First-principles data

transition-state theory on r2SCAN+rVV10 run on amorphous Si36F8O68 representing fluorosilicate glass (SiOF) with 7 at.% F, reaction Si-O + H2S → Si-SH + H-O of one molecule with one Si-O bond, site selected as typical, Si–O distance 1.62 Å, first shell of 4 O for the attacked Si and 2 Si for the leaving O, Si–O–Si = 142° (remark: not checked against measurements; the glass is a bond-switching model; no tunnelling or back reaction) finished: log10 of the attempt frequency in s⁻¹ at 900 °C, including the zero-point energy factor = 11.2
transition-state theory on r2SCAN+rVV10 run on a-SiOCN (11 at.% H, Si40O40N18C10H14 supercell), reaction Si-C + HBr → Si-Br + H-C of one molecule with one Si-C bond, one typical bond, r = 1.84 Å, θ(Si–C–X) = 105°/109°/114°, nearest neighbors of attacked Si: 1 O and 3 C, of leaving C: 2 H and 2 Si (remark: not checked against measurements; the glass is a bond-switching model; the highest of 2 saddles; a higher saddle may lie on the way; no tunnelling or back reaction) finished: log10 of the attempt frequency in s⁻¹ at 900 °C, including the zero-point energy factor = 11.5